DFT results

compound; symmetry; system; method; remark; result
Cu2O; Pn-3m; Zn on Cu's site, charge -1, atom: Cu with 2 O at 1.89 Å and 1 Zn at 2.48 Å, 2.5 Å from the defect; PBEsol ΔSCF on r2SCAN geometries; "such values missed their lab check, which had only other elements; less sure, as charge may have moved towards the hole"; Cu 2p core-level shift relative to the perfect crystal -0.82 eV
zinc-blende GaAs; F-43m; Cu on Ga's site next to a vacancy of As, charge -1, atom: Cu with 3 As at 2.30 to 2.31 Å, part of the defect; PBEsol ΔSCF on r2SCAN geometries; "such values missed their lab check, which had only other elements; one k-point can split like atoms by about 0.3 eV"; Cu 2p binding energy minus that of copper substituting for gallium in charge state -2 0.31 eV